DFT results

* Al2Li3La (P6/mmm, hexagonal), +1% uniaxial strain along [11-20], other dimensions held: DFT-LDA (remark: doubtful: the cells may differ in a second way, such as a distortion that only some of them made, so their differences needn't come from the stated change) density of states within about 0.2 eV of the Fermi level 0.751 states/eV per atom
* B2AsN (R3m, rhombohedral): BEEF-vdW volume 10.0 Å³ per atom
* PbCaF6 (R-3, rhombohedral): PET-MAD-S 1.6+D3(BJ) (machine-learned potential) lowest optical phonon at the zone centre (negative if imaginary) 67.05 cm⁻¹
* Pb2ScBiSn2O9 (Cmmm): DFT (PBEsol) onset of strong absorption (10 per μm) 2.814 eV, reflectance at 589 nm 25.38 %, refractive index at 589 nm 3.030, extinction coefficient at 589 nm 0.032, refractive index at 193 nm 1.977, extinction coefficient at 193 nm 2.086
* Y2CuPSe2 (I-4m2, tetragonal): LAK computed smallest direct gap 1.505 eV
* AlRh2Ti (Fm-3m, cubic), on the lattice of TiCo2Al: r2SCAN meta-GGA density of states within about 0.2 eV of the Fermi level 0.648 states/eV per atom, mean Fermi velocity 3.243 10⁵ m/s
* Ti2Ag (I4/mmm), -0.75% uniaxial strain along [100]: EAM (force field) energy relative to the unstrained cell 0.316 meV/atom, uniaxial stress, positive in tension -0.769 GPa
* Mn4GeTe5 (R-3m): PET-OMat-S (machine-learned potential) (remark: not the ground state) shear modulus (Hill average) 24.99 GPa, Young's modulus (Hill average) 62.92 GPa, elastic constant C11 74.11 GPa, elastic constant C12 23.92 GPa, elastic constant C13 31.22 GPa, elastic constant C33 71.07 GPa